Compound; System; Method; Remark; Quadrupole coupling C_Q of ¹⁷O [MHz]
amorphous InGaZnO4 (cooled at 270 K/ps); "O atom (bonded to 2 In and 2 Zn; 3.83 Å from the defect) at interstitial H (charge -1; as a hydroxyl; nearest metals Zn at 2.4 Å, Zn at 2.4 Å, In at 2.5 Å, Ga at 2.6 Å and In at 2.6 Å)"; HSE06 on r²SCAN geometries; "such values missed their lab check; a learned potential made the glass; metals trap two of the electrons, and in HSE06 such forms are almost never as stable as charge +1"; 2.98